compound & symmetry & case & theory & substitutional energy [eV] \\
\hline
CaCu$_5$ & #191 & Y substituting for Ca (YCa), 1 of 6 replaced & PET-MAD-S 1.6 (machine-learned potential) & -0.43 \\